Simulation summary

[binary-encounter-Bethe (BEB) theory on Hartree-Fock orbitals with an ωB97M-V threshold] gaseous CoCp(CO)(thf), name: carbonyl(cyclopentadienyl)(tetrahydrofuran)cobalt (remark: not checked against measurements; its ionization threshold is unsure; a ground state's spin is unsure): electron-impact ionization rate coefficient (Maxwellian electrons, kT = 2 eV) = 1.4e-15 m³/s, electron-impact ionization rate coefficient (Maxwellian electrons, kT = 3 eV) = 7.4e-15 m³/s, electron-impact ionization rate coefficient (Maxwellian electrons, kT = 5 eV) = 3.7e-14 m³/s, electron-impact ionization rate coefficient (Maxwellian electrons, kT = 10 eV) = 1.7e-13 m³/s
[binary-encounter-Bethe (BEB) theory on G0W0 levels//ωB97X-D3(BJ)] gaseous SiHFCl, name: chlorofluorosilyl radical (remark: not checked against measurements): electron-impact ionization rate coefficient (Maxwellian electrons, kT = 2 eV) = 1.5e-16 m³/s, electron-impact ionization rate coefficient (Maxwellian electrons, kT = 3 eV) = 1.3e-15 m³/s, electron-impact ionization rate coefficient (Maxwellian electrons, kT = 5 eV) = 9.2e-15 m³/s, electron-impact ionization rate coefficient (Maxwellian electrons, kT = 10 eV) = 5e-14 m³/s
[binary-encounter-Bethe (BEB) theory on G0W0 levels//ωB97X-D3(BJ)] gaseous In(iPr)2, name: diisopropylindium (remark: not checked against measurements): electron-impact ionization rate coefficient (Maxwellian electrons, kT = 2 eV) = 1.4e-15 m³/s, electron-impact ionization rate coefficient (Maxwellian electrons, kT = 3 eV) = 7.6e-15 m³/s, electron-impact ionization rate coefficient (Maxwellian electrons, kT = 5 eV) = 3.9e-14 m³/s, electron-impact ionization rate coefficient (Maxwellian electrons, kT = 10 eV) = 1.8e-13 m³/s
[binary-encounter-Bethe (BEB) theory on Hartree-Fock orbitals with an ωB97M-V threshold] gaseous VCl3(NHtBu), name: (tert-butylamido)trichlorovanadium (remark: not checked against measurements; its ionization threshold is unsure): electron-impact ionization rate coefficient (Maxwellian electrons, kT = 2 eV) = 3.7e-16 m³/s, electron-impact ionization rate coefficient (Maxwellian electrons, kT = 3 eV) = 3.5e-15 m³/s, electron-impact ionization rate coefficient (Maxwellian electrons, kT = 5 eV) = 2.6e-14 m³/s, electron-impact ionization rate coefficient (Maxwellian electrons, kT = 10 eV) = 1.5e-13 m³/s
[binary-encounter-Bethe (BEB) theory on G0W0 levels//ωB97X-D3(BJ)] gaseous Ge(allyl)2, name: bis(allyl)germanium (remark: not checked against measurements): electron-impact ionization rate coefficient (Maxwellian electrons, kT = 2 eV) = 1e-15 m³/s, electron-impact ionization rate coefficient (Maxwellian electrons, kT = 3 eV) = 6.6e-15 m³/s, electron-impact ionization rate coefficient (Maxwellian electrons, kT = 5 eV) = 3.6e-14 m³/s, electron-impact ionization rate coefficient (Maxwellian electrons, kT = 10 eV) = 1.6e-13 m³/s
[binary-encounter-Bethe (BEB) theory on G0W0 levels//ωB97X-D3(BJ)] gaseous MnMe(CO)3, name: tricarbonyl(methyl)manganese (remark: not checked against measurements; a ground state's spin is unsure): electron-impact ionization rate coefficient (Maxwellian electrons, kT = 2 eV) = 4.8e-16 m³/s, electron-impact ionization rate coefficient (Maxwellian electrons, kT = 3 eV) = 3.2e-15 m³/s, electron-impact ionization rate coefficient (Maxwellian electrons, kT = 5 eV) = 1.9e-14 m³/s, electron-impact ionization rate coefficient (Maxwellian electrons, kT = 10 eV) = 1e-13 m³/s
[binary-encounter-Bethe (BEB) theory on G0W0 levels//ωB97X-D3(BJ)] gaseous CoF2Cl, name: chlorodifluorocobalt (remark: not checked against measurements): electron-impact ionization rate coefficient (Maxwellian electrons, kT = 2 eV) = 5.7e-17 m³/s, electron-impact ionization rate coefficient (Maxwellian electrons, kT = 3 eV) = 7.2e-16 m³/s, electron-impact ionization rate coefficient (Maxwellian electrons, kT = 5 eV) = 6.5e-15 m³/s, electron-impact ionization rate coefficient (Maxwellian electrons, kT = 10 eV) = 4.3e-14 m³/s
[binary-encounter-Bethe (BEB) theory on Hartree-Fock orbitals with an ωB97M-V threshold] gaseous Sb(SiMe3)2, name: bis(trimethylsilyl)antimony (remark: not checked against measurements): electron-impact ionization rate coefficient (Maxwellian electrons, kT = 2 eV) = 1.5e-15 m³/s
[binary-encounter-Bethe (BEB) theory on G0W0 levels//ωB97X-D3(BJ)] gaseous Hf(MeCp)(NMe2), name: (dimethylamido)(methylcyclopentadienyl)hafnium (remark: not checked against measurements; a ground state's spin is unsure; spin-contaminated): electron-impact ionization rate coefficient (Maxwellian electrons, kT = 2 eV) = 3.8e-15 m³/s, electron-impact ionization rate coefficient (Maxwellian electrons, kT = 3 eV) = 1.6e-14 m³/s, electron-impact ionization rate coefficient (Maxwellian electrons, kT = 5 eV) = 6.8e-14 m³/s, electron-impact ionization rate coefficient (Maxwellian electrons, kT = 10 eV) = 2.6e-13 m³/s
[binary-encounter-Bethe (BEB) theory on Hartree-Fock orbitals with an ωB97M-V threshold] gaseous AlO2, name: aluminium dioxide (remark: not checked against measurements): electron-impact ionization rate coefficient (Maxwellian electrons, kT = 2 eV) = 1.4e-16 m³/s, electron-impact ionization rate coefficient (Maxwellian electrons, kT = 3 eV) = 1.2e-15 m³/s, electron-impact ionization rate coefficient (Maxwellian electrons, kT = 5 eV) = 7.5e-15 m³/s
[binary-encounter-Bethe (BEB) theory on G0W0 levels//ωB97X-D3(BJ)] gaseous SnH3(NCO), name: trihydrido(isocyanato)tin (remark: not checked against measurements): electron-impact ionization rate coefficient (Maxwellian electrons, kT = 2 eV) = 1.6e-16 m³/s, electron-impact ionization rate coefficient (Maxwellian electrons, kT = 3 eV) = 1.5e-15 m³/s, electron-impact ionization rate coefficient (Maxwellian electrons, kT = 5 eV) = 1.1e-14 m³/s, electron-impact ionization rate coefficient (Maxwellian electrons, kT = 10 eV) = 6.4e-14 m³/s
[binary-encounter-Bethe (BEB) theory on Hartree-Fock orbitals with an ωB97M-V threshold] gaseous In(Me-amd), name: (N,N'-dimethylacetamidinato)indium (remark: not checked against measurements): electron-impact ionization rate coefficient (Maxwellian electrons, kT = 2 eV) = 1.4e-15 m³/s, electron-impact ionization rate coefficient (Maxwellian electrons, kT = 3 eV) = 7.3e-15 m³/s
[binary-encounter-Bethe (BEB) theory on G0W0 levels//ωB97X-D3(BJ)] gaseous SiH2Me, name: dihydrido(methyl)silicon (remark: not checked against measurements): electron-impact ionization rate coefficient (Maxwellian electrons, kT = 2 eV) = 3.4e-16 m³/s, electron-impact ionization rate coefficient (Maxwellian electrons, kT = 3 eV) = 2.3e-15 m³/s, electron-impact ionization rate coefficient (Maxwellian electrons, kT = 5 eV) = 1.3e-14 m³/s, electron-impact ionization rate coefficient (Maxwellian electrons, kT = 10 eV) = 6.2e-14 m³/s
[binary-encounter-Bethe (BEB) theory on G0W0 levels//ωB97X-D3(BJ)] gaseous tBuBr, name: tert-butyl bromide (remark: not checked against measurements): electron-impact ionization rate coefficient (Maxwellian electrons, kT = 2 eV) = 3.8e-16 m³/s, electron-impact ionization rate coefficient (Maxwellian electrons, kT = 3 eV) = 3.3e-15 m³/s, electron-impact ionization rate coefficient (Maxwellian electrons, kT = 5 eV) = 2.2e-14 m³/s, electron-impact ionization rate coefficient (Maxwellian electrons, kT = 10 eV) = 1.1e-13 m³/s
[binary-encounter-Bethe (BEB) theory on G0W0 levels//ωB97X-D3(BJ)] gaseous CClBr, name: bromochloromethylene (remark: not checked against measurements): electron-impact ionization rate coefficient (Maxwellian electrons, kT = 2 eV) = 2.5e-16 m³/s, electron-impact ionization rate coefficient (Maxwellian electrons, kT = 3 eV) = 2.1e-15 m³/s, electron-impact ionization rate coefficient (Maxwellian electrons, kT = 5 eV) = 1.4e-14 m³/s, electron-impact ionization rate coefficient (Maxwellian electrons, kT = 10 eV) = 6.9e-14 m³/s
[binary-encounter-Bethe (BEB) theory on G0W0 levels//ωB97X-D3(BJ)] gaseous BCl2(Me-amd), name: dichloro(N,N'-dimethylacetamidinato)borane (remark: not checked against measurements): electron-impact ionization rate coefficient (Maxwellian electrons, kT = 2 eV) = 6e-16 m³/s, electron-impact ionization rate coefficient (Maxwellian electrons, kT = 3 eV) = 4.9e-15 m³/s, electron-impact ionization rate coefficient (Maxwellian electrons, kT = 5 eV) = 3.2e-14 m³/s, electron-impact ionization rate coefficient (Maxwellian electrons, kT = 10 eV) = 1.7e-13 m³/s
[binary-encounter-Bethe (BEB) theory on G0W0 levels//ωB97X-D3(BJ)] gaseous P(O)H, name: hydridooxophosphorus (remark: not checked against measurements): electron-impact ionization rate coefficient (Maxwellian electrons, kT = 2 eV) = 1e-16 m³/s, electron-impact ionization rate coefficient (Maxwellian electrons, kT = 3 eV) = 9e-16 m³/s, electron-impact ionization rate coefficient (Maxwellian electrons, kT = 5 eV) = 6.3e-15 m³/s, electron-impact ionization rate coefficient (Maxwellian electrons, kT = 10 eV) = 3.4e-14 m³/s
[binary-encounter-Bethe (BEB) theory on G0W0 levels//ωB97X-D3(BJ)] gaseous Ir(Me-amd)2, name: bis(N,N'-dimethylacetamidinato)iridium (remark: not checked against measurements): electron-impact ionization rate coefficient (Maxwellian electrons, kT = 2 eV) = 4.3e-15 m³/s, electron-impact ionization rate coefficient (Maxwellian electrons, kT = 3 eV) = 2e-14 m³/s, electron-impact ionization rate coefficient (Maxwellian electrons, kT = 5 eV) = 8.8e-14 m³/s, electron-impact ionization rate coefficient (Maxwellian electrons, kT = 10 eV) = 3.6e-13 m³/s
[binary-encounter-Bethe (BEB) theory on G0W0 levels//ωB97X-D3(BJ)] gaseous CoCl2Br, name: bromodichlorocobalt (remark: not checked against measurements): electron-impact ionization rate coefficient (Maxwellian electrons, kT = 2 eV) = 2.5e-16 m³/s, electron-impact ionization rate coefficient (Maxwellian electrons, kT = 3 eV) = 2.5e-15 m³/s, electron-impact ionization rate coefficient (Maxwellian electrons, kT = 5 eV) = 1.8e-14 m³/s, electron-impact ionization rate coefficient (Maxwellian electrons, kT = 10 eV) = 9.4e-14 m³/s
[binary-encounter-Bethe (BEB) theory on G0W0 levels//ωB97X-D3(BJ)] gaseous VOCl2, name: dichlorooxovanadium (remark: not checked against measurements): electron-impact ionization rate coefficient (Maxwellian electrons, kT = 2 eV) = 1.6e-16 m³/s, electron-impact ionization rate coefficient (Maxwellian electrons, kT = 3 eV) = 1.7e-15 m³/s, electron-impact ionization rate coefficient (Maxwellian electrons, kT = 5 eV) = 1.3e-14 m³/s, electron-impact ionization rate coefficient (Maxwellian electrons, kT = 10 eV) = 7.4e-14 m³/s
[binary-encounter-Bethe (BEB) theory on Hartree-Fock orbitals with an ωB97M-V threshold] gaseous Co(CO)(NO)(CNMe), name: carbonyl(methyl isocyanide)(nitrosyl)cobalt (remark: not checked against measurements; its ionization threshold is unsure; spin-contaminated): electron-impact ionization rate coefficient (Maxwellian electrons, kT = 2 eV) = 6.6e-16 m³/s, electron-impact ionization rate coefficient (Maxwellian electrons, kT = 3 eV) = 3.4e-15 m³/s, electron-impact ionization rate coefficient (Maxwellian electrons, kT = 5 eV) = 1.7e-14 m³/s, electron-impact ionization rate coefficient (Maxwellian electrons, kT = 10 eV) = 8.3e-14 m³/s
[binary-encounter-Bethe (BEB) theory on G0W0 levels//ωB97X-D3(BJ)] gaseous GeCl4(NMe3), name: tetrachloro(trimethylamine)germanium (remark: not checked against measurements): electron-impact ionization rate coefficient (Maxwellian electrons, kT = 2 eV) = 5.3e-16 m³/s, electron-impact ionization rate coefficient (Maxwellian electrons, kT = 3 eV) = 5e-15 m³/s, electron-impact ionization rate coefficient (Maxwellian electrons, kT = 5 eV) = 3.6e-14 m³/s, electron-impact ionization rate coefficient (Maxwellian electrons, kT = 10 eV) = 2e-13 m³/s
[binary-encounter-Bethe (BEB) theory on G0W0 levels//ωB97X-D3(BJ)] gaseous CF2, name: difluorocarbene (remark: not checked against measurements): electron-impact ionization rate coefficient (Maxwellian electrons, kT = 2 eV) = 2.1e-17 m³/s, electron-impact ionization rate coefficient (Maxwellian electrons, kT = 3 eV) = 2.5e-16 m³/s, electron-impact ionization rate coefficient (Maxwellian electrons, kT = 5 eV) = 2.3e-15 m³/s, electron-impact ionization rate coefficient (Maxwellian electrons, kT = 10 eV) = 1.7e-14 m³/s
[binary-encounter-Bethe (BEB) theory on G0W0 levels//ωB97X-D3(BJ)] gaseous CoF3, name: cobalt trifluoride (remark: not checked against measurements): electron-impact ionization rate coefficient (Maxwellian electrons, kT = 2 eV) = 1.9e-17 m³/s, electron-impact ionization rate coefficient (Maxwellian electrons, kT = 3 eV) = 3.1e-16 m³/s, electron-impact ionization rate coefficient (Maxwellian electrons, kT = 5 eV) = 3.6e-15 m³/s, electron-impact ionization rate coefficient (Maxwellian electrons, kT = 10 eV) = 2.8e-14 m³/s